Computed values

LAK ΔSCF on r²SCAN geometries predicts that an Al atom (bonded to 4 O at 1.75 to 1.82 Å; 3.1 Å into the amorphous Al2O3 from the electrode's outer plane) in a stack of a-Al2O3 with Mo(110) top and bottom electrodes (remark: atoms' shifts narrowly missed their lab check; one small model of the interface; the stack has a lower, rebuilt form; the oxide's binding energies are probably too high) has a core-level Al 2p binding energy (from the Fermi level, calibrated to one measured line) of 75.32 eV.

LAK ΔSCF on r²SCAN geometries predicts that an Al atom (bonded to 1 Cl at 2.24 Å and 8 Ti at 2.66 to 3.20 Å; bonded to the added Cl; 0.3 Å into the electrode from the electrode's outer plane) at Cl on O's site (1.9 Å into the amorphous HfO2 from the electrode's outer plane) in a stack of metal-insulator-metal stack (amorphous HfO2, Ti3AlC(001) electrodes) (remark: atoms' shifts narrowly missed their lab check; one small model of the interface; the stack's own moments are left out) has a core-level Al 2p binding energy (from the Fermi level, calibrated to one measured line) of 72.60 eV.

r²SCAN ΔSCF gives an added Al atom (bonded to 3 O at 1.79 to 1.87 Å; 3.2 Å into the monoclinic HfO2(001) from the electrode's outer plane) at Al on Hf's site (3.2 Å into the monoclinic HfO2(001) from the electrode's outer plane) in a stack of TaN(001)/monoclinic HfO2(001)/TaN(001) (remark: atoms' shifts narrowly missed their lab check; one small model of the interface; the stack has a lower, rebuilt form; includes a wider rearrangement of the stack; atoms move off their sites; the oxide's binding energies are probably too high) a core-level Al 2p binding energy (from the Fermi level, calibrated to one measured line) of 74.61 eV.

r²SCAN ΔSCF on HSE06 geometries gives an added Al atom (bonded to 3 C at 1.91 to 1.92 Å; 3.5 Å into the 4H-SiC from the interface at the Si face (0001) of 4H-SiC) at Al on Si's site with added H (charge 0; 1.5 Å into the 4H-SiC from the interface at the Si face (0001) of 4H-SiC) in a stack of nitrided SiO2 on the polar faces of 4H-SiC (remark: atoms' shifts narrowly missed their lab check; one small model of the interface) a core-level Al 2p binding energy (from the valence band maximum of 4H-SiC, calibrated to one measured line) of 72.37 eV.